Simulation summary

At the r2SCAN on r2SCAN+rVV10 geometries level, a surface Rh atom (bonded to 9 Rh, and to N of the adsorbate; 0.2 Å above the adsorbate-free surface's top heavy atom) beside intact adsorbed SiMe3(NMe2) on pristine Rh(111) (1.01 nm⁻² coverage) shows a ground-state QTAIM charge of Rh of 0.09 e and a Bader charge of Rh with the core hole (hole charge included) of -0.03 e.